First-principles data

## orthorhombic barium monosilicide (BaSi) (Cmcm, orthorhombic), P = 1.5 GPa
PBE results
maximum first-shell bond length around barium: 4.142 Å
relative volume variation: -4.099 %

## A-type lanthanum oxide, -2% axial strain in the [1-100] direction
PBE results
remark: doubtful
conduction-band effective mass: 1.49 m₀